Computed values

Q: What does r2SCAN+D4 give for CuAg2C3N3SeS2 [#8] (remark: doubtful: it includes the strain energy of another functional's geometry)?
A: The mixing energy relative to CuAg2C3N3S3 and CuAg2C3N3Se3 in the Cm structure is -0.867 meV atom⁻¹.